CuNiRuNb (Pmmm, orthorhombic) was studied in TM, where its ΔE_f equals -0.16 eV/atom.

Within PET-MAD-S 1.6 (machine-learned potential), HgZnAg8Ba2 (P-6m2, hexagonal) is found to have a ΔE_f of -0.19 eV/atom.

Within r2SCAN, Rb4SeTe (P4/mmm) is found to have a ΔE_f of -1.23 eV/atom.

Within PBEsol, TaNbVN3 (Cm) is found to have a ΔE_f of -1.31 eV/atom.

PbSnRb4As4 (I222, orthorhombic) was studied in r2SCAN+rVV10, where its ΔE_f equals -0.47 eV/atom.

TiCrRu5Ir (Amm2) was studied in LDA (remark: doubtful: it includes the strain energy of another functional's geometry), where its ΔE_f equals -0.12 eV/atom.

Within r2SCAN+rVV10, Sn2CaSrTeS3 (Pm, monoclinic) is found to have a ΔE_f of -1.33 eV/atom.

Within vdW-DF-cx, Al5As4Sb (R3m, rhombohedral) (remark: doubtful: it includes the strain energy of another functional's geometry) is found to have a ΔE_f of -0.36 eV/atom.

Within r2SCAN+SOC, TaNbRu6 (P4/mmm) is found to have a ΔE_f of -0.18 eV/atom.

Se2S (C2, monoclinic) was studied in optPBE-vdW (remark: doubtful: it relaxed to a cell whose proportions differ from the given one's by over 8%), where its ΔE_f equals -0.02 eV/atom.

TiSnTaSe6 (P3m1) was studied in optB88-vdW (remark: doubtful: it includes the strain energy of another functional's geometry), where its ΔE_f equals -0.73 eV/atom.

InWN3 (R3c) was studied in PBEsol, where its ΔE_f equals -0.11 eV/atom.